[PET-MAD-S 1.6 (machine-learned potential)] rhombohedral PbCdSTe (R3m, No. 160): E_form = -0.51 eV atom⁻¹
[MACE-MPA-0 (machine-learned potential)] orthorhombic AlPb2NbO6 (Amm2, No. 38): E_form = -2.24 eV atom⁻¹
[PET-MAD-S 1.6+D3(BJ) (machine-learned potential)] hexagonal Sc5C3N (P63mc, No. 186): E_form = -0.86 eV atom⁻¹
[HSE06] tetragonal CaSr3Pd (I4mm, No. 107): E_form = -0.32 eV atom⁻¹